Computed values

MgPd5Al2 [I4/mmm] was studied in GGA-PBEsol, where its E_form equals -0.79 eV per atom.

Within DFT-LDA, Sn4B2TeSe [P-6m2] is found to have an E_form of 0.35 eV per atom.

Within PET-OMat-S (machine-learned potential), LaCu4Sn2 [I4/mcm] is found to have an E_form of -0.29 eV per atom.

Au3Mg4 [I4/mmm] was studied in DFT-LDA (remark: doubtful: it includes the strain energy of another functional's geometry), where its E_form equals -0.44 eV per atom.

Mg2Ni2Al [Immm] was studied in BEEF-vdW, where its E_form equals -0.31 eV per atom.

CuCoSnS4 [Imma] was studied in GGA-PBEsol, where its E_form equals -0.46 eV per atom.

Within MACE-MPA-0 (machine-learned potential), ScMnPd2 [P4/mmm] is found to have an E_form of -0.61 eV per atom.

Within optB88-vdW, Ti5Co [P4/mmm] (remark: doubtful: it includes the strain energy of another functional's geometry) is found to have an E_form of -0.13 eV per atom.

Hf3Ru3GeSi2 [P-62m] was studied in r2SCAN meta-GGA, where its E_form equals -0.89 eV per atom.

Within r2SCAN meta-GGA, MoW3NiSi7 [Pmm2] is found to have an E_form of 0.17 eV per atom.

Within optPBE-vdW, Zr3PO [R3] (62% unlike-species pairs, R3 ordering) (remark: doubtful: it includes the strain energy of another functional's geometry) is found to have an E_form of -1.54 eV per atom.

Within rev-vdW-DF2, HfZrVS6 [P312] is found to have an E_form of -1.42 eV per atom.